Calculated properties

## Ni-Al compound Ni2Al3 (space group P-3m1, #164), bound Ar–vacancy pair, with the vacancy on the Ni site,
r2SCAN+rVV10 on rescaled r2SCAN geometries results
remark: not checked against measurements
base-10 logarithm of the number of vacancies per host atom needed to bind half of the argon atoms at 100 °C: -20.5
base-10 logarithm of the number of vacancies per host atom needed to bind half of the argon atoms at 400 °C: -11.8
base-10 logarithm of the number of vacancies per host atom needed to bind half of the argon atoms at 800 °C: -7.7

## TaC (tantalum carbide) (space group Fm-3m, #225), bound Ar–vacancy pair, with the vacancy on the Ta site,
r2SCAN results
remark: not checked against measurements; the small cell strains the interstitial, raising its energy
base-10 logarithm of the number of vacancies per host atom needed to bind half of the argon atoms at 100 °C: -80.2
base-10 logarithm of the number of vacancies per host atom needed to bind half of the argon atoms at 400 °C: -43.9
base-10 logarithm of the number of vacancies per host atom needed to bind half of the argon atoms at 800 °C: -27.1